DFT results

free-standing (011) slab of polar orthorhombic (Pca21) HfO₂ with 8 cation layers, polarization along c, H₂O adsorbed on both sides, 2 per side per 37 Å² surface cell
functional: r2SCAN on r2SCAN+rVV10 geometries
remark: not checked against measurements; sensitive to the arrangement of H
vacuum level offset ΔE_vac (positive polar face minus negative polar face): -2.44 eV

free-standing (101) slab of polar orthorhombic (Pca21) Hf₀.₅Zr₀.₅O₂ with 8 cation layers, polar axis c, Hf and Zr in alternate planes, in-plane lattice relaxed, with areas as cut, with 1 × (OH⁻ added on the positive face and H⁺ added on the negative face) per 37 Å² cell
functional: HSE06 on r2SCAN+rVV10 geometries
remark: not checked against measurements; sensitive to the arrangement of H
vacuum level offset ΔE_vac (positive polar face minus negative polar face): 0.01 eV